Calculated properties

When the sulfur vacancy with an added nitrogen atom near the interface of amorphous SiO2 deposited on monolayer MoS2 (1.5 Å into the monolayer MoS2 from interface 1) is calculated with HISS (remark: one site in one model; one charge is only metastable; the same calculation in HSE06 missed its lab check), the ε(+1/0) − E_VBM (monolayer MoS2) is -0.03 eV.

When S on O's site near the interface of amorphous HfO2 on monolayer MoS2 (0.9 Å into the amorphous HfO2 from interface 2, at a site bonded to 3 Hf) is calculated with HISS (remark: one site in one model; one charge is only metastable; includes a wider rearrangement of the stack; not converged with the cell's size; an unsure charge correction; the same calculation in HSE06 missed its lab check), the ε(+6/+4) − E_VBM (monolayer MoS2) is 2.33 eV.